When Gd2 Ge2 Mg1 (space group No. 127) (element: H) is calculated with r2SCAN, the mean binding energy of hydrogen atoms occupying interstitial voids is 0.50 eV/atom, the volumetric swelling on hydrogen uptake is -1.2 %, the number of H atoms inserted per formula unit is 0.5, the energy above the convex hull of competing phases when fully loaded with hydrogen is -15 meV/atom and the abs(ΔV) per H atom added is 2.7 Å^3.
We ran r2SCAN+U on O5 Sb1 V1 (space group No. 9) (element: H) and found that its mean binding energy of hydrogen atoms occupying interstitial voids is 1.30 eV/atom, its volumetric swelling on hydrogen uptake is 3.1 %, its number of H atoms inserted per formula unit is 1, its energy above the convex hull of competing phases when fully loaded with hydrogen is 11 meV/atom and its average binding energy per inserted H atom is 1.30 eV.
When B-V2O5 (space group C2/c) (element: H) is calculated with r2SCAN+U, the mean binding energy of hydrogen atoms occupying interstitial voids is 1.05 eV/atom, the volumetric swelling on hydrogen uptake is 2.5 %, the number of H atoms inserted per formula unit is 1, the energy above the convex hull of competing phases when fully loaded with hydrogen is 37 meV/atom and the average binding energy per inserted H atom is 1.05 eV.
We ran r2SCAN on L12-ordered Mn₃Ir (element: H) and found that its mean binding energy of hydrogen atoms occupying interstitial voids is -0.26 eV/atom, its volumetric swelling on hydrogen uptake is 3.4 %, its energy above the convex hull of competing phases when fully loaded with hydrogen is 51 meV/atom, its abs(ΔV) per H atom added is 1.9 Å^3 and its average binding energy per inserted H atom is -0.26 eV.
We ran r2SCAN on Lu1 Ru1 (space group No. 221) and found that its mean binding energy of hydrogen atoms occupying interstitial voids is 0.47 eV/atom, its volumetric swelling on hydrogen uptake is 27.5 %, its energy above the convex hull of competing phases when fully loaded with hydrogen is 89 meV/atom, its average binding energy per inserted H atom is 0.47 eV and its average volume change per H atom added is 3.3 Å^3.
We ran r2SCAN on Cu1 In3 Lu3 Zn2 (space group No. 189) (element: H) and found that its mean binding energy of hydrogen atoms occupying interstitial voids is 0.29 eV/atom, its volumetric swelling on hydrogen uptake is 0.3 %, its energy above the convex hull of competing phases when fully loaded with hydrogen is 49 meV/atom, its abs(ΔV) per H atom added is 0.2 Å^3 and its average binding energy per inserted H atom is 0.29 eV.
We ran r2SCAN on Ca1 Cu2 (space group No. 74) (element: H) and found that its mean binding energy of hydrogen atoms occupying interstitial voids is 0.41 eV/atom, its volumetric swelling on hydrogen uptake is 12.9 %, its number of H atoms inserted per formula unit is 2 and its energy above the convex hull of competing phases when fully loaded with hydrogen is 187 meV/atom.